First-principles data

A surface Mo atom (bonded to H and 10 Mo, and to Si of the adsorbate; 0.1 Å above the adsorbate-free surface's top heavy atom) beside reacted SiH2Cl2 (split into SiH2 (on Mo) and 2 × Cl (on Mo)) on bare Mo(110) (coverage 0.89 per nm²) was studied in PBEsol ΔSCF on r²SCAN+rVV10 geometries (remark: its lab check passed, but had no case like this; other products may be lower), where its binding energy E_b of the molybdenum 3d5/2 level with respect to the Fermi energy after calibration to one experimental line equals 227.66 eV and its Mo 3d5/2 binding energy shift relative to the substrate peak equals -0.24 eV.